Simulation summary

* orthorhombic Ca1 O4 Ti2 (No. 63): r²SCAN+rVV10 ΔEf -3.30 eV/atom
* In4SnS4 (Pa-3): DFT (r2SCAN) bulk modulus B0 29 GPa